First-principles data

Task: estimate the HSE result for interstitial fluorine in amorphous indium gallium oxide (In:Ga = 3:1) (site of a twofold-coordinated fluoride anion at charge -1, F–In distances of 2.20 and 2.24 Å, Fermi energy at the conduction band edge, with respect to ½F2) (remark: a learned potential made the glass; not checked against measurements; one site in one model).
Answer: defect formation energy, q = -1 -2.94 eV